Calculated properties

- CF3CHO adsorbed on Ir(211): detailed balance with unit sticking on r²SCAN+rVV10//rev-vdW-DF2 (remark: the same calculation in rev-vdW-DF2 missed its lab check on binding energies) log10 of the rate constant for desorption in s⁻¹ at 200 °C -5.0, log10 of the rate constant for desorption in s⁻¹ at 300 °C -1.0, log10 of the rate constant for desorption in s⁻¹ at 400 °C 1.8
- cubic Cu in Fm-3m, La_Cu at the ESF on the (111) plane: PBEsol on r²SCAN geometries (remark: not checked against measurements) segregation energy at the site closest to the fault plane (negative = bound) -0.140 eV